Cu2MgHfSe4 (copper magnesium hafnium selenide) [P-3m1] by DFT-PBEsol → enthalpy of formation -0.53 eV/atom
GaAlO3 [R3m] by TPSS → enthalpy of formation -1.95 eV/atom
HfCoNiSi2 (hafnium cobalt nickel silicide) [Cmme] by MACE-MPA-0 (machine-learned potential) → enthalpy of formation -0.76 eV/atom
TlGaO2 (thallium gallium oxide) [P4mm] by DFT (LDA) (remark: doubtful: it includes the strain energy of another functional's geometry) → enthalpy of formation -1.15 eV/atom
GeSi5 [P3m1] by DFT-r2SCAN → enthalpy of formation 0.01 eV/atom
PtAuSi2 [P21/m] by DFT-PBE → enthalpy of formation -0.25 eV/atom
Cd5SSe4 [R3m] by AM05 (remark: doubtful: it includes the strain energy of another functional's geometry) → enthalpy of formation -0.57 eV/atom
RuNiGe2 (ruthenium nickel germanide) [P2_1] by SevenNet-l3i5 (machine-learned potential) → enthalpy of formation -0.29 eV/atom
Al2Ga3As5 (aluminum gallium arsenide) [R3m] by DFT (LDA) → enthalpy of formation -0.40 eV/atom
BaGeO2S [P4/mmm] by MACE-MPA-0 (machine-learned potential) → enthalpy of formation -1.54 eV/atom
Li8BaSrB4O12 [Cmmm] by PBE+D3(BJ) (remark: doubtful: it includes the strain energy of another functional's geometry) → enthalpy of formation -2.48 eV/atom
HfGeTi2O8 [Pmm2] by DFT-PBE (remark: doubtful: it includes the strain energy of another functional's geometry) → enthalpy of formation -2.65 eV/atom